Simulation summary

Crystal; Symmetry; Case; Functional; Result
CrSCl; Pmmn; -1% equibiaxial strain in (001); rev-vdW-DF2; "hole mass (harmonic mean over directions) 0.400 m_e; largest spin moment on one atom 2.873 μB; magnetocrystalline anisotropy (positive for an easy axis) -0.013 meV/atom; magnetocrystalline anisotropy per volume (positive for an easy axis) -0.107 MJ/m³; orbital moment of the most magnetic element -0.020 μB; energy relative to the unstrained cell 1.967 meV/atom"
NaLiTa2O6; R3; ordered, space group R3, 50% unlike pairs; PBEsol; energy of formation -2.57 eV per atom
NaCu2LaAs2; P-3m1; lattice parameters set to NaCu2LaP2 values; HSE06; density of states within about 0.2 eV of the Fermi level 0.086 states/eV per atom
PbGa2Se2Te2; Cccm; -; PBEsol; mean electron mass 0.22 electron masses